DFT results

trigonal ZrSnPtS6 [#156], +1.5% shear strain between [11-20] and [1-100] / rev-vdW-DF2 / strain energy per atom 0.857 meV atom⁻¹ / stress in shear 0.855 GPa
tetragonal Ca10CuAg [#139], +2.4% biaxial strain in the (110) plane, other dimensions held / DFT-r2SCAN / DOS within ~0.4 eV of E_F 0.986 states/eV per atom / strain energy per atom 6.793 meV atom⁻¹ / mean in-plane stress (negative in compression) 1.173 GPa